Calculated properties

At the WC level, BV2 (P-3m1) shows a mean density of states in a window of roughly ±0.4 eV centred on EF of 0.767 states/eV per atom.

According to HISS, iron at the copper position in IrCuIn4 (Fmmm) (1 of 4 replaced) has a mean density of states in a window of roughly ±0.4 eV centred on EF of 0.392 states/eV per atom, a spin polarization near the Fermi level of 0.32 %, a net spin magnetic moment per cell of 3.311 μ_B and a largest local spin magnetic moment μ_spin of 3.369 μ_B.